DFT results

formula  symmetry  system  theory  remark  lattice heat conductivity for 1 × 10¹⁷ defects per cubic centimetre at 300 K [W m⁻¹ K⁻¹]  phononic thermal conductivity at 300 K with 1 × 10¹⁸ defects per cubic centimeter [W m⁻¹ K⁻¹]  k_L (300 K, defect conc. 1e19 cm⁻³) [W m⁻¹ K⁻¹]  lattice thermal conductivity at 300 K for a defect concentration of 1 × 10²⁰ cm⁻³ [W m⁻¹ K⁻¹]
3C-carborundum  F-43m  Li_Si center, neutral charge state, spin magnetic moment 3 μ_B  HSE06 (partly with r2SCAN force constants) + T-matrix and Boltzmann transport  the same calculation in r2SCAN missed its lab check; leaves out scattering by the defect's spin or reorientation; may not be converged in the phonon mesh; the change in the bonds probably reaches beyond the atoms calculated; from a small supercell, whose images affect the defect strongly  540  526  436  234